{"formula": "Si-rich hydrogenated amorphous silicon nitride (a-SiN:H, 13 at.% H, Si52N56H16 supercell)", "case": "reaction Si-N + HBr → Si-Br + H-N of one molecule with one Si-N bond, at one 1.78 Å bond picked for a low transition state, with the attacked Si bonded to 3 N and 1 Si, and the leaving N to 3 Si at angles of 103° and 113° to the bond, in the product", "xc": "r²SCAN+rVV10", "remark": "the glass is a bond-switching model; the attacked bond doesn't fully break", "distance from the attacked Si to the leaving N [Å]": 2.01, "distance from the attacked Si to the molecule's Br [Å]": 2.49, "distance from the molecule's Br to the transferred H [Å]": 2.39, "distance from the leaving N to the transferred H [Å]": 1.04}